Crystal & System & Functional & Remark & ¹⁷O quadrupolar coupling constant C_Q [MHz] \\
\hline
amorphous InGaZnO4 of low density (5.53 g/cm³) & O atom (bonded to 3 Ga and 1 Zn at 1.92 to 2.14 Å), defect-free, quenched sample 7 & HSE06 on r2SCAN geometries & such values missed their lab check; a learned potential made the glass & 4.45 \\
amorphous 4:2:3 indium-gallium-zinc oxide & O atom (bonded to 1 In and 2 Ga at 1.87 to 2.09 Å), defect-free, melt-quenched sample 4 & LAK on r2SCAN geometries & such values missed their lab check; a learned potential made the glass & 4.00 \\
amorphous 2:1:1 indium-gallium-zinc oxide & O atom (bonded to 3 In and 1 Ga at 1.85 to 2.58 Å), defect-free, melt-quenched sample 7 & r2SCAN with semicore states & such values missed their lab check; a learned potential made the glass; the sign means little, as η is near 1 & 2.14 \\
amorphous In-Ga-Zn oxide (In:Ga:Zn = 3:1:2) & O atom (bonded to 4 In; 3.20 Å from the defect) at an O vacancy holding one H (charge +1; as H on metal; the missing O was bonded to 3 In and 1 Zn; nearest metals Zn at 1.7 Å, In at 2.2 Å, In at 2.5 Å, In at 2.6 Å and In at 3.4 Å) & HSE06 on r2SCAN geometries & such values missed their lab check; a learned potential made the glass; includes a lasting rearrangement of the glass & 1.97 \\
amorphous 5:1:6 indium-gallium-zinc oxide & O atom (bonded to 2 In, 1 Ga and 1 Zn; 3.03 Å from the defect) at an O vacancy holding two H (charge +2; as one H on metal and a hydroxyl; the missing O was bonded to 3 In; nearest metals In at 2.0 Å, In at 2.3 Å, In at 2.6 Å, In at 2.9 Å and In at 3.3 Å) & LAK on r2SCAN geometries & such values missed their lab check; a learned potential made the glass & -1.30 \\